First-principles data

formula & symmetry & case & method & remark & result \\
\hline
one excess Cu atom in amorphous Si-rich silicon nitride (SiN) hydrogenated to 13 at.% H & - & charge -1, Fermi level at mid-gap, mean over cells' lowest sites & PBEsol on r²SCAN geometries & not checked against measurements; the glass is a bond-switching model; the guest binds to a flaw of the glass in some cells & solution energy referenced to bulk Cu 1.87 eV; formation energy with μ_Cu set to the energy of an isolated Cu atom -2.21 eV \\
amorphous ZrO2 & - & one Ar atom, at one cell's lowest site, centred 2.24 Å from the nearest atom of the undisturbed glass, closest contact Ar to O 2.59 Å & rev-vdW-DF2 on r²SCAN+rVV10 geometries & not checked against measurements; a learned potential made the glass & solution energy E_sol (gas-phase reference, negative = bound) 1.28 eV \\
borosilicate glass (4 B : 15 Si) with a single Cu interstitial & - & charge -1, Fermi level at mid-gap, mean over cells' lowest sites & DFT-r2SCAN & not checked against measurements; the glass is a bond-switching model & solution energy referenced to bulk Cu 4.85 eV; formation energy with μ_Cu set to the energy of an isolated Cu atom 0.96 eV \\
Al3Sc & Pm-3m, #221 & N at an interstitial site, most stable site, N next to 4 Al and 2 Sc, N taken from N2 gas & RPBE on rescaled r²SCAN geometries & not checked against measurements & energy of solution ΔE_sol (ZPE not included) -0.11 eV; zero-point-corrected dissolution energy (zero-point term from r²SCAN) -0.10 eV \\
RhAl & Pm-3m, #221 & N at a vacancy trap on the Rh sublattice, N next to 4 Al and 1 Rh, including the vacancy's formation, N taken from N2 gas, removed Rh referred to the pure element & PBEsol on rescaled r²SCAN geometries & not checked against measurements & energy of solution ΔE_sol (ZPE not included) 2.30 eV; zero-point-corrected dissolution energy (zero-point term from r²SCAN) 2.32 eV \\
hydrogenated amorphous carbon (a-C:H, 36 at.% H, C96H54 cell) & - & one NO molecule, at one cell's lowest site, centred 1.66 Å from the nearest atom of the undisturbed glass, closest contact O to H 1.96 Å & r²SCAN on r²SCAN+rVV10 geometries & not checked against measurements; the glass is a bond-switching model; the search can miss sites where the gas takes an electron or reacts & solution energy E_sol (gas-phase reference, negative = bound) 0.18 eV \\
porous methylated silica glass (SiCOH) containing two CH3 groups per three Si (modeled by Si27C18O45H54) & - & one triplet O2 molecule, at one cell's lowest site, centred 2.9 Å from the nearest atom of the undisturbed glass, closest contact O to H 2.65 Å & rev-vdW-DF2 on r²SCAN+rVV10 geometries & not checked against measurements; the glass is a bond-switching model; the search can miss sites where the gas takes an electron or reacts & solution energy E_sol (gas-phase reference, negative = bound) -0.18 eV \\
an extra Cu atom in amorphous Ni55W45 & - & relaxed from the largest voids, mean over sites & PBEsol on r²SCAN geometries & not checked against measurements; a learned potential made the glass & solution energy referenced to bulk Cu 0.34 eV; E_sol at the TS of the minimum-barrier hop (vs. bulk Cu) 2.16 eV \\
amorphous SiO2 containing one OH for every six silicon atoms (simulated as Si36O75H6) & - & one He atom, at one cell's lowest site, centred 3.2 Å from the nearest atom of the undisturbed glass, closest contacts He to O 3.20 Å and He to O 3.35 Å & PBE0-D3(BJ) on r²SCAN+rVV10 geometries & not checked against measurements; the glass is a bond-switching model & solution energy E_sol (gas-phase reference, negative = bound) -0.06 eV \\
ZrN & Fm-3m, #225 & Cl at an interstitial site, most stable site, Cl takes a site of N and pushes that atom out, Cl next to 4 N and 6 Zr, host N displaced off the lattice sites, Cl taken from Cl2 gas & DFT-r2SCAN & not checked against measurements; the small cell strains the interstitial, raising its energy & energy of solution ΔE_sol (ZPE not included) 6.39 eV; ZPE-corrected solution energy 6.44 eV \\
interstitial Co impurity in carbon-doped silicon oxide (SiCOH) with 2 CH3 per 3 Si & - & charge +1, Fermi level at mid-gap, mean over cells' lowest sites & r²SCAN+rVV10 on r²SCAN geometries & not checked against measurements; the glass is a bond-switching model & solution energy referenced to bulk Co 2.66 eV; formation energy with μ_Co set to the energy of an isolated Co atom -2.23 eV \\
densified glassy SiO2 & - & one CH4 molecule, at one cell's lowest site, centred 2.91 Å from the nearest atom of the undisturbed glass, closest contact H to O 2.46 Å & r²SCAN+rVV10 & not checked against measurements; the glass is a bond-switching model & solution energy E_sol (gas-phase reference, negative = bound) -0.15 eV; vibrational zero-point contribution to the solution energy E_sol 0.08 eV \\
Sc atom dissolved interstitially in amorphous SiO2 & - & charge 0, mean over cells' lowest sites & r²SCAN+rVV10 on r²SCAN geometries & not checked against measurements; a learned potential made the glass & solution energy referenced to bulk Sc 0.32 eV; formation energy with μ_Sc set to the energy of an isolated Sc atom -3.88 eV \\
V2N & P-31m & interstitial Ru & optB86b-vdW on r²SCAN geometries & not checked against measurements & solution energy of Ru relative to bulk Ru 4.71 eV \\
interstitial Y atom in amorphous hydrogenated silicon carbonitride, a-SiCN:H, containing 39 at.% H & - & charge +2, Fermi level at mid-gap, mean over cells' lowest sites & HSE06 on r²SCAN geometries & not checked against measurements; the glass is a bond-switching model; charge or spin leaves the guest in some cells; the glass settled further in some cells & formation energy with μ_Y set to the energy of an isolated Y atom -2.63 eV \\
W & Im-3m, #229 & O at an interstitial site, most stable site, O next to 4 W, O taken from H2O with release of H2 & DFT-r2SCAN & this method missed its lab check on heats of solution & energy of solution ΔE_sol (ZPE not included) 3.36 eV; ZPE-corrected solution energy 3.18 eV \\